Calculated properties

| formula | symmetry | case | theory | remark | result |
|---|---|---|---|---|---|
| the reaction Mo(NH2)(CO)2* → Mo(CO)2* + NH2* on Mo/N-terminated β-Mo2N(001) | - | - | rev-vdW-DF2 | this method missed its lab check; the surface itself rearranges | reaction barrier measured from the adsorbed reactant 1.41 eV |
| gaseous AlH2(vinyl)⁻ | - | doublet, anion of: dihydrido(vinyl)aluminium | ωB97X-D3(BJ) | - | Hirshfeld charge of the aluminum atom -0.09 e; Hirshfeld partial charge of each terminal H ligand at the Al center -0.24 e; Hirshfeld charge on the vinyl group -0.44 e; Hirshfeld spin density on Al 0.79; Hirshfeld ρ$_s$ per terminal H at the central Al 0.04; vinyl ligand spin population (Hirshfeld analysis) 0.13 |
| a-InGaZnO$_4$ cooled at a rate of 270 × 10¹² K/s | - | Zn atom (bonded to 4 O; 3.34 Å from the defect) at interstitial H (charge -1; as H on metal; nearest metals Zn at 1.6 Å, Ga at 2.4 Å, Ga at 2.6 Å, Zn at 3.3 Å and Zn at 3.4 Å) | DFT-r2SCAN | not checked against measurements; a learned potential made the glass; usually not the lowest form at this charge; includes a lasting rearrangement of the glass; without the cell's charged background, about 0.2 eV higher per unit of positive charge; with the core hole its sign may differ | Zn 1s binding energy shift in the initial-state approximation, relative to the Zn mean in the pristine film 0.28 eV; initial-state ΔBE(Zn 1s) vs. the same atom without the defect -0.06 eV |
| W–O bond breaking mediated by two HF in the WO$_3$ model compound WO$_2$(OH)-OWO$_2$OH in water | - | microsolvated by 3 additional H2O, c(preassociated etchant) = 1 mol/L, entering ligand first adds to the metal center | ωB97M-V/C-PCM//B3LYP-D4 | this method missed its lab check; rough, as its top isn't a saddle; the metal has fewer neighbors than in many solids, so may react far more easily than its film; the metal may hold too few waters; ωB97M-V's barriers on metals are below measured ones; forms with a further bridge, which can be much lower, were left out | Gibbs free energy barrier at 25 °C (largest rise from the reactants or any preceding minimum) 46.1 kJ/mol; per-bond log10 TST rate (rate in s⁻¹) for 1 M preassociated etchant at T = 25 °C 4.7 |
| amorphous multicomponent oxide with In, Ga and Zn cations in a mole ratio of 4:1:1 | - | In atom (bonded to 5 O; to 6 O without the defect; 2.43 Å from the defect) at an O vacancy holding one H (charge +1; as H on metal; the missing O was bonded to 2 In and 2 Ga; nearest metals Ga at 1.8 Å, Ga at 2.0 Å, In at 2.3 Å, In at 2.4 Å and Ga at 3.4 Å) | HSE06 on r2SCAN geometries | such values missed their lab check, which had only other elements; a learned potential made the glass | QCC C_Q for In-115 242 MHz |
| amorphous AlN | - | reaction Al-N + H2 → Al-H + H-N of one molecule with one Al-N bond, at one 2.06 Å bond picked as typical, with the attacked Al bonded to 4 N, and the leaving N to 5 Al at angles of 90°, 96°, 110° and 154° to the bond | r2SCAN+rVV10 | this method missed its lab check on reaction energies; a learned potential made the glass; other bonds change too; the search is unsure in glasses with a metal; the molecule falls apart with no barrier; includes a lasting rearrangement of the glass | overall reaction energy from the free gas molecule and guest-free glass to the product (negative if downhill) 1.43 eV |
| Ti$_2$PbC MAX phase | - | r2SCAN-relaxed structure | DFT-PBEsol | - | a-axis ρ₀λ figure of merit in the constant-mean-free-path approximation 9.81 ×10⁻¹⁶ Ω m²; resistivity–mean free path product for transport along c, constant-λ approximation 34.0 ×10⁻¹⁶ Ω m²; resistivity × mean free path (constant MFP, based on direction-averaged conductivity) 12.9 ×10⁻¹⁶ Ω m² |
| gas-phase dissociative ionization e⁻ + MoO(OMe) → Mo(OMe) + O⁺ + 2 e⁻ | - | - | PBE0-D3(BJ)//ωB97X-D3(BJ) | not checked against measurements | 0 K thermochemical threshold energy 20.33 eV |
| Pca21-phase ZrO$_2$ doped with 3.12% Al and 3.12% Sc (cation-site basis) and containing 1.56% compensating O vacancies (O-site basis) | - | fully relaxed, single Zr$_{30}$AlScO$_{63}$ SQS | DFT-PBEsol | not checked against measurements | lattice constant a 5.239 Å; lattice parameter b 5.040 Å; c-axis lattice constant 5.067 Å |
| gaseous SiCl(NH2)2 | - | name: diamidochlorosilicon | ωB97X-D3(BJ) | - | Si–Cl distance 2.085 Å; silicon–nitrogen distance (centre to ligand) 1.714 Å; narrowest Cl–Si–N angle 104 °; maximum bond angle θ(Cl-Si-N) 116 °; angle between two Si–N bonds 106 ° |
| Hf$_2$Si (hafnium silicide) | No. 140 | hafnium self-interstitial ($\mathrm{Hf_{i}}$) | RPBE + transition-state theory with r2SCAN vibrations | the same calculation in r2SCAN missed its lab check on diffusion in compounds; a lower path may exist | log₁₀ of the defect's own diffusivity parallel to c (cm²/s, not multiplied by defect concentration) at 300 °C -9.0 |
| amorphous Al2O3 with 7.2 OH per nm² | - | surface O atom (bonded to H and 2 Al; donating an H bond to O; 2.5 Å below the adsorbate-free surface's top heavy atom) beside intact adsorbed TaF5, coverage 0.90 per nm² | r2SCAN ΔSCF on r2SCAN+rVV10 geometries | its lab check passed, but had no case like this; one small patch, and a learned potential made the glass; the surface is metastable, as it has a lower form; a bond of the surface opens | binding energy E$_b$ of the oxygen 1s level with respect to the vacuum level of the surface without adsorbates (calibrated to one measured line) 538.22 eV; O 1s BE shift from the substrate signal 2.19 eV; O 1s BE shift from the substrate line (initial-state part only) 1.50 eV; O 1s final-state shift vs. the substrate line 0.69 eV |